{"compound": "Al₄InAs₄Sb", "space_group": "I4̄m2, #119", "method": "LAK", "onset of strong absorption (10 per μm) [eV]": 2.646, "reflectance at 589 nm [%]": 29.89, "refractive index at 589 nm": 3.408, "extinction coefficient at 589 nm": 0.111, "refractive index at 193 nm": 1.257, "extinction coefficient at 193 nm": 2.661}
{"compound": "Ag₂AsOF₅", "space_group": "Imm2, #44", "system": "under biaxial strain of +2% in the (001) plane", "method": "r2SCAN", "onset of strong absorption (10 per μm) [eV]": 5.677, "reflectance at 589 nm [%]": 5.367, "refractive index at 589 nm": 1.602, "extinction coefficient at 589 nm": 0.026, "refractive index at 193 nm": 1.726, "extinction coefficient at 193 nm": 0.268}
{"compound": "CrNa₃H₆", "space_group": "C2/m, #12", "method": "HSE06", "onset of strong absorption (10 per μm) [eV]": 5.335, "reflectance at 589 nm [%]": 7.941, "refractive index at 589 nm": 1.785, "extinction coefficient at 589 nm": 0.000, "refractive index at 193 nm": 2.017, "extinction coefficient at 193 nm": 1.259}
{"compound": "zinc oxide", "space_group": "P3m1, #156", "system": "-2.4% strain applied along the [112̄0] axis", "method": "HSE06", "onset of strong absorption (10 per μm) [eV]": 3.186, "reflectance at 589 nm [%]": 11.88, "refractive index at 589 nm": 2.052, "extinction coefficient at 589 nm": 0.000, "refractive index at 193 nm": 1.889, "extinction coefficient at 193 nm": 0.331, "lab value": "unstrained ZnO (wurtzite, P63mc): refractive index 2.029 (300 K, one of two principal indices)"}
{"compound": "CaSr₂B₆O₁₂", "space_group": "R3̄, #148", "method": "HSE06", "onset of strong absorption (10 per μm) [eV]": 8.605, "reflectance at 589 nm [%]": 5.198, "refractive index at 589 nm": 1.591, "extinction coefficient at 589 nm": 0.000, "refractive index at 193 nm": 1.742, "extinction coefficient at 193 nm": 0.000}
{"compound": "OsLaRa₂O₆", "space_group": "Fm3̄m, #225", "system": "under biaxial strain of +1% in the (001) plane", "method": "r2SCAN", "onset of strong absorption (10 per μm) [eV]": 3.219, "reflectance at 589 nm [%]": 17.04, "refractive index at 589 nm": 2.406, "extinction coefficient at 589 nm": 0.001, "refractive index at 193 nm": 2.803, "extinction coefficient at 193 nm": 1.033}
{"compound": "CsClF₆", "space_group": "R3̄m, #166", "method": "r2SCAN", "onset of strong absorption (10 per μm) [eV]": 3.482, "reflectance at 589 nm [%]": 10.07, "refractive index at 589 nm": 1.930, "extinction coefficient at 589 nm": 0.000}
{"compound": "K2GeBr6", "space_group": "I4/m", "method": "PBEsol", "onset of strong absorption (10 per μm) [eV]": 1.929, "reflectance at 589 nm [%]": 16.27, "refractive index at 589 nm": 2.151, "extinction coefficient at 589 nm": 0.590, "refractive index at 193 nm": 2.131, "extinction coefficient at 193 nm": 1.217}
{"compound": "LiNaFr₂Se₂", "space_group": "P4̄m2, #115", "system": "+3% [100] uniaxial strain, lateral dimensions fixed", "method": "r2SCAN", "onset of strong absorption (10 per μm) [eV]": 3.474, "reflectance at 589 nm [%]": 14.67, "refractive index at 589 nm": 2.242, "extinction coefficient at 589 nm": 0.000, "refractive index at 193 nm": 1.592, "extinction coefficient at 193 nm": 1.226}
{"compound": "Al₂SrP₂", "space_group": "P6₃/mmc, #194", "method": "HSE06", "onset of strong absorption (10 per μm) [eV]": 2.336, "reflectance at 589 nm [%]": 32.67, "refractive index at 589 nm": 3.663, "extinction coefficient at 589 nm": 0.132, "refractive index at 193 nm": 1.636, "extinction coefficient at 193 nm": 2.581}
{"compound": "AgAlS2", "space_group": "Amm2", "method": "r2SCAN", "onset of strong absorption (10 per μm) [eV]": 3.134, "reflectance at 589 nm [%]": 20.27, "refractive index at 589 nm": 2.633, "extinction coefficient at 589 nm": 0.100, "refractive index at 193 nm": 2.461, "extinction coefficient at 193 nm": 1.488, "lab value": "AgAlS2 (chalcopyrite, I-42d): refractive index 2.3"}
{"compound": "AlGaIn₂N₄", "space_group": "Amm2, #38", "system": "+0.5% strain applied along the [100] axis", "method": "PBEsol", "onset of strong absorption (10 per μm) [eV]": 2.475, "reflectance at 589 nm [%]": 21.40, "refractive index at 589 nm": 2.661, "extinction coefficient at 589 nm": 0.373, "refractive index at 193 nm": 2.282, "extinction coefficient at 193 nm": 1.546}